First-principles data

We ran HSE06 + spin-orbit coupling on holes in YbPo (space group Fm-3m) and found that its thermopower S with 1e+20 carriers/cm³ at 600 K is 106 μV/K and its thermopower S with 1e+21 carriers/cm³ at 600 K is 23 μV/K.